Computed values

rhombohedral YOF(0001) deposited on trigonal La2O3(0001) was studied in r²SCAN+rVV10 with HSE06 band edges, where its valence band lineup (film measured from the substrate) equals 0.312 eV and its conduction band lineup (film measured from the substrate) equals 1.70 eV.
orthorhombic Zr3AlN(001) on hexagonal GaN(11-20) was studied in r²SCAN+rVV10 (remark: this method failed a lab check: work of separation), where its work per unit area to separate the interface into two free surfaces equals 2.61 J/m².